When C15 Al₂Sc is calculated with MACE-MPA-0 (machine-learned potential), the modulus of rigidity (Hill average) is 69.43 GPa, the VRH Young's modulus is 168.5 GPa, the elastic constant C11 is 192.5 GPa, the elastic constant C12 is 50.74 GPa, the elastic constant C44 is 68.49 GPa and the VRH Poisson's ratio is 0.213.

We ran rev-vdW-DF2 on tetragonal AuInSi (I4mm) and found that its density is 9.428 g/cc, its mean nearest-neighbour distance is 2.827 Å, its a is 3.186 Å and its mean bond length between the Au site and its 4 nearest neighbours is 2.673 Å.

When rhombohedral Co₇Mo₃Nb₂W (R3m) ((11-20) biaxial strain, ε = +1.5%) is calculated with PBEsol, the DOS near EF (about ±0.4 eV) is 1.212 states/eV per atom, the spin polarization ratio near the Fermi energy is -6.48 %, the highest spin magnetic moment among all atomic sites is 1.018 μ_B, the energy relative to the unstrained structure is 9.207 meV/atom and the mean in-plane stress σ∥ (positive = tensile) is 7.561 GPa.

When tetragonal SeTeZn₂ (P-4m2) is calculated with PBEsol, the calculated direct band gap is 0.784 eV. Measurements on ZnSe0.5Te0.5 (alloy, F-43m) find a band gap of 2.12 eV.

When L12 Fe₃Ge is calculated with PBEsol, the K0 is 212 GPa.

We ran Stillinger-Weber (force field) on orthorhombic CdSe₃TeZn₃ (Pmm2) and found that its lowest zone-center optical phonon frequency (negative if imaginary) is 62.34 1/cm.

When tetragonal Ga₂InP₃ (I-4m2) is calculated with PBEsol, the lowest zone-center optical phonon frequency (negative if imaginary) is 71.94 1/cm.

We ran PBEsol on orthorhombic Co₂Ni₃Pt₃ (Pmmm) and found that its density is 14.84 g/cc, its mean nearest-neighbour distance is 2.541 Å, its a is 3.603 Å, its lattice constant b is 3.699 Å, its lattice parameter c is 7.382 Å and its mean bond length between the Co site and its 12 nearest neighbours is 2.591 Å.